Computed values

1. rhombohedral Ag₆TeF₁₂ (R3̄, no. 148): DFT (r2SCAN) (remark: has imaginary modes; may be too low, without LO-TO splitting) phonon cut-off frequency ν_max 421 cm^-1
2. monoclinic Cu₄PtO₅ (P2/m, no. 10), at 300 K: DFT (r2SCAN) cutoff frequency for 50% of the phonon heat transport in 100 nm grains 88 cm^-1, cutoff frequency for 90% of the phonon heat transport in 100 nm grains 203 cm^-1
3. rhombohedral Ca₂AsI (R3̄m, no. 166), at 300 K: r2SCAN+rVV10 κ_ph 2.5 W/(m K), κ_lat without phonon-isotope scattering 2.5 W/(m K), κ_ph with boundary scattering for 100 nm grains 2.0 W/(m K), lattice thermal diffusivity (D_lat) 1.9 mm²/s, isochoric heat capacity per unit volume 1.31 MJ/(m³ K), heat-capacity-weighted mean anharmonic linewidth relative to frequency (%) 2.0
4. BaZnCl4 (Pnna), at 300 K: r2SCAN+rVV10 lattice thermal conductivity (κ_l) along [100] 0.72 W/(m K), lattice thermal conductivity along the b axis 0.63 W/(m K), lattice thermal conductivity along the c axis 0.48 W/(m K)
5. monoclinic La₂P₃N₇ (C2/c, no. 15), at 600 K: DFT (r2SCAN) upper cut-off frequency enclosing 50% of the integrated spectral thermal conductivity κ(ω) 76 cm^-1, upper cut-off frequency enclosing 90% of the integrated spectral thermal conductivity κ(ω) 468 cm^-1
6. tetragonal Ba₄YCuW₂O₁₂ (P4/mmm, no. 123), CB electrons: HSE06 + spin-orbit coupling thermopower at 600 K for a doping level of 1e+18 cm⁻³ -579 uV/K, thermopower at 600 K for a doping level of 1e+19 cm⁻³ -381 uV/K, thermopower at 600 K for a doping level of 1e+20 cm⁻³ -184 uV/K, thermopower at 600 K for a doping level of 1e+21 cm⁻³ -36 uV/K
7. triclinic GeV₂O₆ (P1̄, no. 2), at 300 K: r2SCAN+U κ_ph 14 W/(m K), κ_lat without phonon-isotope scattering 14 W/(m K), κ_ph with boundary scattering for 100 nm grains 9.0 W/(m K), lattice thermal diffusivity (D_lat) 4.9 mm²/s, isochoric heat capacity per unit volume 2.86 MJ/(m³ K), heat-capacity-weighted mean anharmonic linewidth relative to frequency (%) 1.9
8. rhombohedral ZnSnAs₂ (R3m, no. 160), CB electrons: r2SCAN + spin-orbit coupling (remark: The undoped crystal's own electrons and holes change the coefficient by 10 μV/K or more up to 10¹⁹ per cm³ at 300 K, up to 10²⁰ at 600 K and up to 10²⁰ at 900 K, and the second set's often at heavier doping and lower temperature too. Those values hang on the gap, and on giving electrons and holes the same relaxation time. r2SCAN usually makes a gap too narrow. HSE06 gives these bands a gap of 0.04 eV) thermopower at 600 K for a doping level of 1e+18 cm⁻³ -97 uV/K, thermopower at 600 K for a doping level of 1e+19 cm⁻³ -124 uV/K, thermopower at 600 K for a doping level of 1e+20 cm⁻³ -149 uV/K, thermopower at 600 K for a doping level of 1e+21 cm⁻³ -48 uV/K